With HSE06 ΔSCF on r2SCAN+rVV10 geometries, we obtain for a surface Ge atom (bonded to 3 Ge, and to B of the adsorbate; 0.4 Å below the adsorbate-free surface's top heavy atom) beside reacted BCl3 (split into BCl2 (on Ge) and Cl (on Ge)) on bare Ge(100), with buckled dimers (p(2×2)) (coverage 0.78 per nm²) (remark: its lab check passed, but had no case like this; a 3p hole stands in for the 3d one; other products may be lower) a Ge 3d5/2 binding energy (referenced to the vacuum level of the adsorbate-free surface, calibrated to one measured line) of 33.88 eV and a Ge 3d5/2 chemical shift referenced to the substrate's own Ge 3d5/2 line of 0.05 eV.